Simulation summary

CsInNpF6 (P312)
functional: hybrid DFT (HSE06)
calculated Eg: 3.85 eV

monoclinic Cs2UO2Br4 (P2_1/c, no. 14)
functional: r²SCAN+rVV10
Cs-site Vzz: 1.59 ×10²¹ V/m²
EFG asymmetry parameter η at the Cs site: 0.74
Cs quadrupolar coupling constant CQ (absolute value): 0.131 MHz
highest ν_NQR(Cs): 0.027 MHz
U-site Vzz: 65.6 ×10²¹ V/m²
EFG asymmetry parameter η at the U site: 0.03